First-principles data

r2SCAN+U+rVV10 run on VTiTlCl₆ (C2/c, no. 15) finished: splitting between the top valence band and the next same-spin band = 0.00 eV